As measured, As2CdGe (I-42d) has a band gap of 0.53 eV. chalcopyrite As₂CdGe was studied in hybrid DFT (HSE06), where its calculated VBM–CBM gap equals 0.52 eV.
Li₅Nb₅O₁₈W in P1, No. 1 was studied in hybrid DFT (HSE06), where its calculated VBM–CBM gap equals 5.43 eV.
Ca₂NbO₁₀ScSi₂ in P1̄, No. 2 was studied in PBE0, where its calculated VBM–CBM gap equals 5.80 eV.
LaO₄Sr₂Tl in P4/mmm, No. 123 was studied in hybrid DFT (HSE06), where its calculated VBM–CBM gap equals 0.00 eV.
stannite CdCu₂SiTe₄ was studied in DFT (r2SCAN), where its calculated VBM–CBM gap equals 0.74 eV.
Within hybrid DFT (HSE06), Ba2Pb2ZrO6 in R-3 is found to have a calculated VBM–CBM gap of 3.09 eV.
Within an optimally tuned hybrid with spin-orbit coupling, Cs₃CuSeSiTe₃ in Cm, No. 8 is found to have a calculated VBM–CBM gap of 2.82 eV.
MgO₆Pa₂ in C2/c, No. 15 was studied in hybrid DFT (HSE06), where its calculated VBM–CBM gap equals 4.85 eV.
Within DD-r²SCANH with spin-orbit coupling, Al₁₉Fe₇Ga₅ in R3̄, No. 148 is found to have a calculated VBM–CBM gap of 0.40 eV.
Experimentally, AgInS2 (tetragonal chalcopyrite, I-42d) has a band gap of 1.87 eV. CuAu-ordered AgInS₂ was studied in hybrid DFT (HSE06), where its calculated VBM–CBM gap equals 1.31 eV.
Ga₈In₄Li₆S₅Se₁₂Zn₂ in P3̄m1, No. 164 was studied in hybrid DFT (HSE06), where its calculated VBM–CBM gap equals 1.46 eV.
Within DFT (r2SCAN), Hf₄InS₇ in R3̄m, No. 166 is found to have a calculated VBM–CBM gap of 0.00 eV.